Calculated properties

* orthorhombic Ga2Se3 (Imm2): r2SCAN+rVV10 energy of formation -0.69 eV per atom [experiment: Ga2Se3 (phase not stated): formation enthalpy = -406 kJ/mol]
* rhombohedral Rb₂MnSn₃O₈ (R3m, no. 160): HSE06 largest atomic moment 4.18 μB, magnetisation 0.00 T, lead of parallel spins over the best other order -2 meV per magnetic atom
* orthorhombic Co₁₃Pd₃ (Amm2, no. 38): r2SCAN largest atomic moment 2.03 μB, magnetisation 1.57 T, size of the spin polarisation at Fermi level 67 %, lead of parallel spins over the best other order 70.8 meV per magnetic atom
* orthorhombic BaMnGeS₄ (Fdd2, no. 43): PBEsol+DMFT at 600 K magnetic ions' share of the states at the poorer edge of that gap 4 %